First-principles data

AgZn2WO6 (C2/m)
functional: r²SCAN
average net Bader charge per Ag atom: 1.02 e
average net Bader charge per Zn atom: 1.39 e
average net Bader charge per W atom: 3.15 e
average net Bader charge per O atom: -1.16 e

Sn2SeS (P21/m)
functional: r2SCAN+rVV10
average net Bader charge per Sn atom: 0.94 e
average net Bader charge per Se atom: -0.88 e
average net Bader charge per S atom: -1.01 e